First-principles data

formula, symmetry, system, functional, surface formation energy [J m⁻²]
tetrapalladium sulfide (Pd4S), "P-421c, no. 114", (100) surface, r2SCAN, 1.24
MgAl2SiAs4, Pmn21, (100) surface, r2SCAN, 0.71